1. AlAs/GaAs, pseudomorphic on In0.205Ga0.795As(001): HSE06 + SOC electron barrier from the first layer into the second -0.204 eV, hole barrier from the first layer into the second -0.600 eV, theoretical first layer's gap 1.88 eV, theoretical second layer's gap 1.08 eV [expt.: the interface of GaAs with AlAs: conduction band offset = 0.29 eV (AlAs's edge is the higher, 300 K), valence band offset = 0.5 eV (in size)]
2. β-AlIn0.5Ga0.5O3/β-Ga2O3 on β-Ga2O3(001): a dielectric-dependent hybrid + SOC electron barrier from the first layer into the second -0.167 eV, theoretical first layer's gap 5.14 eV, theoretical second layer's gap 5.04 eV
3. AlAs1−xSbx (x = 0.125)/In0.4375Al0.375Ga0.1875As, pseudomorphic on GaAs0.4375Sb0.5625(110): HSE06 + SOC electron barrier from the first layer into the second -0.476 eV, hole barrier from the first layer into the second -0.0423 eV, theoretical first layer's gap 1.63 eV, theoretical second layer's gap 1.11 eV
4. In0.5625Ga0.4375As0.1875P0.8125/In0.4375Al0.3125Ga0.25As on InP(001): HSE06 + SOC electron barrier from the first layer into the second -0.0445 eV, hole barrier from the first layer into the second -0.0758 eV, theoretical first layer's gap 1.21 eV, theoretical second layer's gap 1.09 eV